First-principles data

1. a free-standing (111) film of 6 cation layers cut from polar orthorhombic (Pca21) HfO2, polar axis c, with 1 × (OH⁻ added on the positive face and H⁺ added on the negative face), doped with 2 N for O and 1 O vacancy per 45 Å² cell, dopants in the outermost cation layer at the polarization's positive face: r²SCAN on r²SCAN+rVV10 geometries (remark: the same calculation in r2SCAN+rVV10 missed its lab check; includes a lasting rearrangement of the host; the doped film is only metastable with the dopants in the middle) dopant E_seg vs. mid-film position (favorable if negative) -1.185 eV per N